C3H20N4Se10 [Fmm2] by TASK => calculated smallest direct gap 1.865 eV
rhombohedral HgIn$_{4}$P$_{4}$Se [R3m] by PET-OMat-S (machine-learned potential) => volume 27 Å³/atom
tetragonal Nb$_{3}$Cr$_{2}$ [I4/mmm] by DFT (r2SCAN) => volume 15 Å³/atom
Pb4ZnS2Se3 [R-3m] by hybrid DFT (HSE06) (remark: doubtful: the cell is unstable against strain in DFT) => elastic constant C11 57.00 GPa, elastic constant C12 71.52 GPa, elastic constant C13 43.34 GPa, elastic constant C33 88.83 GPa, elastic constant C44 17.94 GPa